Computed values

With r2SCAN-D4//ωB97X-D3(BJ), we obtain for the gas-phase silylation Cu(dmap)2 + SiHCl3 → Cu(SiCl3)(dmap) + Hdmap (Hdmap: 1-dimethylamino-2-propanol, dmap: 1-dimethylamino-2-propoxide) (remark: not checked against measurements) a H(TS) − H(separated reactants) at 298 K, doublet path, step 1 of 2 of 11.0 kJ/mol. Calculations on the gas-phase protolysis NbI5 + HN(CH3)2 → Nb(N(CH3)2)I4 + HI with r2SCAN-D4//ωB97X-D3(BJ) (remark: the same calculation in ωB97M-V missed its lab check on activation energies; one step's saddle wasn't found in DFT) yield a H(TS) − ΣH(isolated starting reactants) at 298 K for step 2 of 2 on the singlet path of -0.7 kJ/mol. With PBE0-D3(BJ)//ωB97X-D3(BJ), we obtain for the gas-phase reaction Mo(N(CH3)2)4 + cyclo[OSiH2OSiH2] → Mo(OSiH2OSiH2N(CH3)2)(N(CH3)2)3 (second reactant: a molecular model of a siloxane ring of two Si; surface modeled: silica) (remark: not checked against measurements; part of the path wasn't followed, so the barrier may be higher) a H(TS) − ΣH(isolated starting reactants) at 298 K for step 2 of 2 on the singlet path of -61.0 kJ/mol. Calculations on the gas-phase oxidative addition Rh(EtCp)(CO) + CH4 → RhH(EtCp)(CH3)(CO) with PBE0-D3(BJ)//ωB97X-D3(BJ) (remark: the same calculation in ωB97M-V missed its lab check on activation energies) yield a H(TS) − ΣH(isolated starting reactants) at 298 K for step 2 of 2 on the singlet path of -30.2 kJ/mol.